First-principles data

formula  space group  system  method  remark  result
Heusler Co2FeSi  -  Sb(Co) center, on 1 of 16 sublattice sites  PBEsol  -  density of states within about 0.4 eV of the Fermi level 1.096 states/eV per atom; spin polarisation near the Fermi level -65.82 %; largest spin moment on one atom 2.697 μB
Nb2Mo2S7Se  Cm  -  rev-vdW-DF2  -  density of states within about 0.4 eV of the Fermi level 0.536 states/eV per atom
ScTiAl6  P4/mmm  Sc(Al)^0 center (next to 8 Al and 4 Ti), 32 atoms/cell  HSE06  -  density of states within about 0.4 eV of the Fermi level 0.329 states/eV per atom
δ-tungsten carbide  -  Si(C) center, Si doping level: 12.5%  HSE06  -  density of states within about 0.4 eV of the Fermi level 0.134 states/eV per atom
alpha-titanium  -  Ni(Ti) center, on 1 of 36 sublattice sites  HISS  -  density of states within about 0.4 eV of the Fermi level 0.610 states/eV per atom
Zr2AuAg  P4/mmm  v(Zr)^0 center, 32 atoms/cell  r2SCAN  -  density of states within about 0.4 eV of the Fermi level 1.003 states/eV per atom
Ba2PdAu3Zn4  P-4m2  neutral Au vacancy (4-fold site), 30-atom cell  HSE06  -  density of states within about 0.4 eV of the Fermi level 0.399 states/eV per atom
Mg2ZrPt9  P4/mmm  v(Mg)^0 center, 24 atoms/cell  LDA  -  density of states within about 0.4 eV of the Fermi level 0.793 states/eV per atom
HfTi4Al2C3  R3m  Nb(Hf) center, on 1 of 4 sublattice sites  r2SCAN  -  density of states within about 0.4 eV of the Fermi level 0.323 states/eV per atom
La4SbTe7  P-4m2  -  LDA  doubtful  density of states within about 0.4 eV of the Fermi level 0.217 states/eV per atom
ZrVSe4  P2/m  As(Se) center (next to 1 V and 2 Zr), As doping level: 12.5%  LDA  -  density of states within about 0.4 eV of the Fermi level 0.542 states/eV per atom; spin polarisation near the Fermi level 39.65 %; net spin moment of the cell 1.071 μB; largest spin moment on one atom 1.319 μB
HfTiAl4  F-43m  Ti(Hf)^0 center, 48 atoms/cell  HSEsol  -  density of states within about 0.4 eV of the Fermi level 0.257 states/eV per atom
TaFeSi  Pnma  W substituting for Ta, 1 in 8  HSE06  -  density of states within about 0.4 eV of the Fermi level 0.342 states/eV per atom
ZrTi2AgN  P4/mmm  neutral Ti-on-Ag antisite, 30-atom cell  r2SCAN  -  density of states within about 0.4 eV of the Fermi level 0.765 states/eV per atom
Mn3PtNi4  Cmmm  -  WC  -  density of states within about 0.4 eV of the Fermi level 1.061 states/eV per atom; spin polarisation near the Fermi level 24.61 %; largest spin moment on one atom 3.569 μB
Zn2Ag3  C2/m  -  WC  -  density of states within about 0.4 eV of the Fermi level 0.252 states/eV per atom
CrPd4Au4  I4/mmm  Cr(Au)^0 center, 27 atoms/cell  r2SCAN  not the ground state  density of states within about 0.4 eV of the Fermi level 0.705 states/eV per atom; spin polarisation near the Fermi level 44.52 %; net spin moment of the cell 15.97 μB; largest spin moment on one atom 3.706 μB
Sb3Se2  R-3m  -  r²SCAN-L  -  density of states within about 0.4 eV of the Fermi level 0.515 states/eV per atom
SrCa2Ag9  C2/m  Ca(i)^0 center, 36 atoms/cell  optB88-vdW  -  density of states within about 0.4 eV of the Fermi level 0.455 states/eV per atom
ZrTaNb2  P4/mmm  W substituting for Nb, 12.5% W  mBEEF  -  density of states within about 0.4 eV of the Fermi level 1.437 states/eV per atom
Ca6Sn2NS  Fm-3m  -  PBEsol  -  density of states within about 0.4 eV of the Fermi level 0.507 states/eV per atom
Zr2Nb2C3  R-3m  -  r²SCAN+SOC  -  density of states within about 0.4 eV of the Fermi level 0.494 states/eV per atom
AuCu5Sn3Bi3  P3m1  v(Sn)^0 center (site 2 of 3), 36 atoms/cell  r²SCAN+SOC  -  density of states within about 0.4 eV of the Fermi level 0.372 states/eV per atom
Zr3NbTa2Au4  Amm2  -  r²SCAN+SOC  -  density of states within about 0.4 eV of the Fermi level 0.775 states/eV per atom